Calculated properties

Crystal, Space group, System, Method, Result, measured
ordered Si2.5Ge1.5C, "I-4m2, No. 119", under biaxial strain of +3% in the (001) plane, r2SCAN, electronic density of states near the Fermi level (within about 0.2 eV) 0.066 states/eV per atom, -
Y4As2Te3, "P-43m, No. 215", -, PBE, E_f -0.85 eV/atom, -
MnFeNi, "P3m1, No. 156", [0001]–[1-100] shear strain: +5.4%, PET-OMAD-S (machine-learned potential), ΔE vs. the undeformed cell 11.25 meV per atom; shearing stress 6.688 GPa, -
GeSb2Te4, -, "sheet, -1% uniaxial strain in its plane, at right angles to a shortest lattice vector", PBEsol, ΔE vs. the undeformed cell 0.694 meV per atom; uniaxial membrane stress (negative in compression) -0.896 N/m, -
HfZrSiGeO8, I-4m2, -, HSE06@PBE, theoretical minimum vertical band gap 7.058 eV, -
Au2CuIn, "Pmm2, No. 25", fixed Au2AgIn cell, PBE, electronic density of states near the Fermi level (within about 0.2 eV) 0.293 states/eV per atom; mean Fermi speed 10.42 10⁵ m/s, -
6H-SiC, "P6_3mc, No. 186", relaxed from P63mc polymorph 2, PBE0@PBE, theoretical electronic band gap 3.61 eV, band gap = 3.03 eV (6H)
Sr2MgGe2O7, P-421m, +0.5% uniaxial strain along [001], r2SCAN, ΔE vs. the undeformed cell 0.088 meV per atom; σ_uniaxial (tensile > 0) 0.555 GPa, -